Calculated properties

Be2Ge2PAs3 [C2], Sn substituting for Ge, 1 in 8 by vdW-DF2 (remark: doubtful: it includes the strain energy of another functional's geometry) => substitution energy 0.2 eV
NiSnSb [Pmn21] by DFT-r2SCAN => E_form -0.1 eV atom⁻¹
monoclinic AlGaSTe2 [No. 9] by DFT-PBEsol => vt (polycrystal) 1.938 km/s, Debye temperature derived from elastic moduli 210.1 K
monoclinic CoZr2Ge2 [No. 12], (010) slab, thickness t = 7.9 Å by DFT-PBEsol => E_vac − EF 4.3 eV
AlTi2N MAX phase, silver incorporated on the aluminum sublattice (AgAl), x_Ag = 25% by DFT-PBEsol => electronic DOS in a window of about ±0.4 eV centered on the Fermi energy 0.480 states/eV per atom
VHf2TaC4 [R-3m], Ti substituting for Hf, 1 in 8 by DFT-r2SCAN => a 3.158 Å, lattice parameter c 30.76 Å, average of the 6 shortest interatomic distances from the doping site 2.229 Å, change in average atomic volume -1.144 %
trigonal CuBaO2 [No. 152], (10-10) slab, thickness t = 11.4 Å by DFT-PBEsol => surface energy γ 0.7 J/m^2
Nb3TeCl7, neutral Cl vacancy (site 2 of 3) in a sheet, 33-atom cell by DFT-HSE06 => M_tot per cell 1 Bohr magnetons
orthorhombic In5Au3Sb [No. 44], (100) slab, thickness t = 9.3 Å by DFT-r2SCAN => surface energy γ 0.6 J/m^2
monoclinic NiPd3Fe4 [No. 12], (010) slab, thickness t = 6.8 Å by DFT-PBEsol => surface energy γ 2.3 J/m^2
tetragonal Al3NiMn2 [No. 123], (110) slab, thickness t = 3.9 Å by WC (remark: doubtful: it includes the strain energy of another functional's geometry) => surface energy γ 2.1 J/m^2
Cu2HgGeS3Se [Cm], (010) surface, 7.8 Å film by HISS => ionisation energy 6.8 eV
tetragonal Ga3Fe [No. 136], platinum incorporated on the gallium sublattice (PtGa) (3-fold site), x_Pt = 4.17% by DFT-PBEsol (remark: doubtful: the moment doesn't fit the electron count, so bands are partly filled on this k-mesh) => M_tot per cell 2.681 Bohr magnetons, maximum local spin moment 1.115 Bohr magnetons
monoclinic Ir2VTe3Se3 [No. 8] by DFT-PBEsol => magnetization M 0.1 Bohr magnetons per atom
rhombohedral W2NbTaC3 [No. 160], boron incorporated on the carbon sublattice (BC) (site 3 of 3), substitution level 1/12 by DFT-PBEsol => electronic DOS in a window of about ±0.4 eV centered on the Fermi energy 0.421 states/eV per atom
orthorhombic AuYLaSi3 [No. 69], neutral yttrium vacancy defect (VY), 24-atom host supercell, chemical potentials taken from the elemental phases by DFT-HSE06 (remark: doubtful: it includes the strain energy of another functional's geometry) => formation energy 4.0 eV
Li2CaAg2As2 [R-3m], (10-11) surface, 11.2 Å film by r2SCAN+SOC => ionisation energy 3.6 eV
monoclinic TaCu2LiSe2S2 [No. 3] by DFT-PBEsol => total (electronic + ionic) dielectric constant 6
tetragonal Mn3Ge [No. 139], neutral manganese vacancy defect (VMn) (site 2 of 2), 32-site supercell by BLYP => electronic DOS in a window of about ±0.4 eV centered on the Fermi energy 0.794 states/eV per atom, spin polarization around the Fermi energy -32.82 %, M_tot per cell 5.781 Bohr magnetons, maximum local spin moment 2.587 Bohr magnetons
rhombohedral Ga2PdRhSc4 [No. 166], yttrium incorporated on the scandium sublattice (YSc) (next to 4 Ga, 3 Pd and 1 Rh), substitution level 1/16 by DFT-HSE06 => substitution energy 0.2 eV
tetragonal IrLi4O4 [No. 87], (101) slab, thickness t = 9.8 Å by DFT-PBEsol (remark: not the ground state) => ionisation energy 4.0 eV
Y2ZrRh3 [P-3m1], (10-10) surface, 4.1 Å film by DFT-r2SCAN => average nearest-neighbor distance 2.700 Å, slab thickness between the outermost nuclei 2.989 Å, smallest interatomic separation 2.633 Å
orthorhombic InCaSrN [No. 63], (001) slab, thickness t = 7.4 Å by DFT-HSE06 => electronic DOS in a window of about ±0.2 eV centered on the Fermi energy 0.367 states/eV per atom
BaMgAu2Zn [I-4m2], (100) surface, 4.3 Å film by r2SCAN+SOC => calculated band gap 0.0 eV